[rev-vdW-DF2] (CH3)2NNH2* dissociation to CH3N(CH2)NH2* + H* on CH3/Ru(0001) with 5.9 CH3 species/nm², slab cell with a surface area of 1.02 nm² (remark: this method missed its lab check on clean surfaces' barriers; any barrier to entering the layer is left out): energy of the transition state relative to the gas-phase reactant = -0.44 eV